Calculated properties

According to rev-vdW-DF2, the reaction Ru(C2H5)Cp(CO)2* + O* → Ru(C2H5)Cp(CO)* + CO2* on Ru(0001) precovered with 7.5 O per nm² (1.59 nm² cell) (remark: the barrier may be too low, as DFT didn't follow the whole path) has a length of the breaking Ru-C bond in the transition state of 3.01 Å, a transition-state C–O distance for the bond being formed of 1.75 Å, an imaginary frequency of the transition state (magnitude, rigid slab) of 451 1/cm, a total net Bader charge of the adsorbed species in the TS geometry of -0.69 e and a ZPE correction to the forward barrier of -0.06 eV.